DFT results

| Formula | System | Functional | Remark | Passivation reaction energy (negative if exothermic) exchanging atoms with fcc Al and Si (Fermi level at mid-gap of 4H-SiC) [eV] |
|---|---|---|---|---|
| Al substituting for the Si atom at a dangling-bond site (three O back bonds) near the interface between SiO₂ and the polar faces of 4H-SiC | d = 4.6 Å into a-SiO₂ from interface 1, 4H-SiC(0001) Si face / a-SiO₂ | DFT (r2SCAN) | one site in one model; not checked against measurements | -1.55 |